First-principles data

Formula	Case	Functional	Remark	Parent-crystal ΔE vs. bulk monoclinic (P21/c) [meV per cation]
free-standing HfO2 slab (parent phase: polar orthorhombic Pca21, orientation: (111), cation layers: 5)	polar c axis, coverage of 3 HCl per 45 Å² on each face	one-shot HSE06 on r2SCAN+rVV10 orbitals and geometries	not checked against measurements	71.9
free-standing Hf0.5Zr0.5O2 slab (parent phase: polar orthorhombic Pca21, orientation: (011), cation layers: 8)	polar axis: c, ordering: alternate Hf and Zr planes, adsorbate loading per face: 1 HF per 37 Å²	r2SCAN+rVV10	not checked against measurements	38.7
(111) slab in vacuum with 5 cation layers cleaved from bulk cubic ZrO2 (space group P-43m)	2 O replaced by NH on each surface per 45 Å² cell	r2SCAN+rVV10	not checked against measurements	88.4